We ran DFT (PBEsol) on In6P3AsSb2 (P3m1) and found that its G_H is 24.68 GPa, its polycrystalline Young's modulus (Hill) is 64.28 GPa, its stiffness matrix element C11 is 90.62 GPa, its stiffness matrix element C12 is 38.78 GPa, its stiffness matrix element C13 is 31.49 GPa and its stiffness matrix element C33 is 103.4 GPa.

We ran PET-OMat-S (machine-learned potential) on SrCa2Zn (No. 123) and found that its G_H is 12.43 GPa, its polycrystalline Young's modulus (Hill) is 30.51 GPa, its stiffness matrix element C11 is 42.13 GPa, its stiffness matrix element C12 is 6.86 GPa, its stiffness matrix element C13 is 10.57 GPa and its stiffness matrix element C33 is 29.15 GPa.

When Hf5Cd (No. 123) is calculated with SevenNet-l3i5 (machine-learned potential), the G_H is 26.93 GPa, the polycrystalline Young's modulus (Hill) is 73.68 GPa, the stiffness matrix element C11 is 122.5 GPa, the stiffness matrix element C12 is 79.62 GPa, the stiffness matrix element C13 is 78.32 GPa and the stiffness matrix element C33 is 121.3 GPa.

We ran EAM (force field) on Co3Pt6CuNi2 (No. 12) and found that its G_H is 60.96 GPa, its polycrystalline Young's modulus (Hill) is 167.3 GPa, its largest normal-mode wavenumber at the simulation cell's Brillouin-zone center is 251.6 1/cm, its energy of mixing ΔE_mix (reference states: CoPt2Cu and CoPt2Ni, both in space group R-3m) is 1.063 meV atom⁻¹, its Hill-averaged Poisson ratio is 0.372 and its longitudinal sound speed in the polycrystalline material is 4.260 km s⁻¹.

We ran DFT (PBEsol) on SrBa2Br5Cl (No. 8) and found that its G_H is 10.63 GPa, its polycrystalline Young's modulus (Hill) is 28.50 GPa, its Hill-averaged Poisson ratio is 0.341, its longitudinal sound speed in the polycrystalline material is 3.207 km s⁻¹ and its transverse elastic wave velocity in the polycrystal is 1.575 km s⁻¹.

We ran DFT (PBEsol) on MoWSe6 (C2/m) and found that its G_H is 63.61 GPa, its polycrystalline Young's modulus (Hill) is 155.2 GPa, its largest normal-mode wavenumber at the simulation cell's Brillouin-zone center is 270.8 1/cm, its energy of mixing ΔE_mix (reference states: WSe3 and MoSe3, both in space group Im-3) is 0.293 meV atom⁻¹, its Hill-averaged Poisson ratio is 0.220 and its longitudinal sound speed in the polycrystalline material is 4.928 km s⁻¹.

When CaFeRuGe2 (I-4m2) is calculated with PET-OMat-S (machine-learned potential), the G_H is 40.16 GPa, the polycrystalline Young's modulus (Hill) is 105.5 GPa, the stiffness matrix element C11 is 142.0 GPa, the stiffness matrix element C12 is 55.55 GPa, the stiffness matrix element C13 is 82.46 GPa and the stiffness matrix element C33 is 121.5 GPa.

We ran PET-OMAD-S+D3(BJ) (machine-learned potential) on ordered Cd0.25Zn0.75S0.5Te0.5 (No. 160) and found that its G_H is 18.66 GPa, its polycrystalline Young's modulus (Hill) is 50.66 GPa, its stiffness matrix element C11 is 88.79 GPa, its stiffness matrix element C12 is 42.02 GPa, its stiffness matrix element C13 is 39.23 GPa and its stiffness matrix element C33 is 118.8 GPa.